Q: What does GGA-PBEsol give for AgAuInAlS₂Se₂ (C2) (remark: doubtful)?
A: The hole mass (harmonic mean over directions) is 0.875 m_e.

Task: estimate the LDA result for SrMg₄S₃O₂ (Cm).
Answer: hole mass (harmonic mean over directions) 0.765 m_e

Task: estimate the PBEsol+D3 result for Mg₃CdZn₄S₈ (P3m1).
Answer: hole mass (harmonic mean over directions) 0.610 m_e

Q: What does optB88-vdW give for MgSn₂GeO₄ (I4mm) (remark: doubtful)?
A: The hole mass (harmonic mean over directions) is 2.293 m_e.

Q: What does GGA-PBEsol give for Co4As4SeS3 (R3)?
A: The hole mass (harmonic mean over directions) is 0.468 m_e, the shear modulus (Hill average) is 115.3 GPa, the Young's modulus (Hill average) is 277.1 GPa, the elastic constant C11 is 305.5 GPa, the elastic constant C12 is 76.57 GPa and the elastic constant C13 is 88.38 GPa.

Task: estimate the HLE17 result for K₂ThPbSeS₃ (Pm).
Answer: hole mass (harmonic mean over directions) 0.947 m_e

Q: What does HSE03 give for NbV₃O₁₀ (P1) (remark: doubtful)?
A: The hole mass (harmonic mean over directions) is 5.655 m_e.

Q: What does TASK give for PbCd₂SeTe₂ (Cm)?
A: The hole mass (harmonic mean over directions) is 0.738 m_e.

Q: What does r²SCAN give for NaBSiS₄ (I-4)?
A: The hole mass (harmonic mean over directions) is 0.722 m_e.

Q: What does r²SCAN give for Na₂PbSnCl₆ (R3)?
A: The hole mass (harmonic mean over directions) is 1.575 m_e.

Task: estimate the HLE17 result for Sr₂CaO₃ (P-3m1).
Answer: hole mass (harmonic mean over directions) 1.059 m_e

Q: What does PBEsol+SOC give for NaLi₂YP₂ (P-3m1)?
A: The hole mass (harmonic mean over directions) is 0.295 m_e.

Q: What does r²SCAN give for SrGa2Ge2O8 (P-3) (remark: doubtful)?
A: The hole mass (harmonic mean over directions) is 5.655 m_e.

Q: What does SG4 give for Be₂SnSiP₄ (I-4)?
A: The hole mass (harmonic mean over directions) is 0.256 m_e.

Q: What does OFR2 give for TiAuAl (F-43m)?
A: The hole mass (harmonic mean over directions) is 1.737 m_e.

Task: estimate the r2SCAN+rVV10 result for Cs₂Sn₂O₃ (R-3m).
Answer: hole mass (harmonic mean over directions) 0.238 m_e

Task: estimate the GGA-PBEsol result for Cs₂RbI₃ (P-3m1).
Answer: hole mass (harmonic mean over directions) 1.109 m_e, shear modulus (Hill average) 4.69 GPa, Young's modulus (Hill average) 12.22 GPa, elastic constant C11 16.34 GPa and elastic constant C12 5.74 GPa

Q: What does optB86b-vdW give for CaNbNO₂ (P4mm) (remark: doubtful)?
A: The hole mass (harmonic mean over directions) is 0.595 m_e.

Task: estimate the r²SCAN result for In₂Ga₂Al₃P₇ (R3m).
Answer: hole mass (harmonic mean over directions) 0.334 m_e

Q: What does PBEsol+D3 give for Li₄CaN₂ (I4₁/amd)?
A: The hole mass (harmonic mean over directions) is 3.304 m_e.

Task: estimate the r2SCAN+D3(BJ) result for BiSbAlS₄I (Cm) (remark: doubtful).
Answer: hole mass (harmonic mean over directions) 0.820 m_e

Task: estimate the SOGGA11 result for Li₂AlInSe₄ (I-4).
Answer: hole mass (harmonic mean over directions) 0.762 m_e

Q: What does r²SCAN give for rock-salt NaBr (Fm-3m) (+2% uniaxial strain along [110], other dimensions held)?
A: The hole mass (harmonic mean over directions) is 1.143 m_e, the energy relative to the unstrained cell is 1.103 meV/atom and the uniaxial stress, positive in tension is 0.795 GPa.

Task: estimate the r²SCAN result for SrPdO3 (Cmcm).
Answer: hole mass (harmonic mean over directions) 2.139 m_e and highest zone-centre vibration of the computed cell 592.3 cm⁻¹

Task: estimate the r²SCAN result for Ca₄Sn₂SeO₇ (Pm) (remark: doubtful).
Answer: hole mass (harmonic mean over directions) 0.463 m_e

Q: What does r²SCAN give for Y₃Sc₂InN₆ (P4/mmm)?
A: The hole mass (harmonic mean over directions) is 0.405 m_e.

Q: What does r²SCAN give for NaNCO (R3m) (at 10 GPa)?
A: The hole mass (harmonic mean over directions) is 1.781 m_e.

Task: estimate the MS2 result for La4O4BrClI2 (I4mm) (remark: doubtful).
Answer: hole mass (harmonic mean over directions) 0.837 m_e

Task: estimate the rVV10 result for AlPSe₃ (C2/m) (remark: doubtful).
Answer: hole mass (harmonic mean over directions) 0.588 m_e

Task: estimate the r2SCAN+D3(BJ)-ATM result for Rb₃K₂I₅ (Immm).
Answer: hole mass (harmonic mean over directions) 1.190 m_e

Q: What does GGA-PBEsol give for RbCs₄F₅ (C2/m) (remark: doubtful)?
A: The hole mass (harmonic mean over directions) is 2.194 m_e.

Q: What does MGGAC give for SrLaNS (R3m)?
A: The hole mass (harmonic mean over directions) is 1.506 m_e.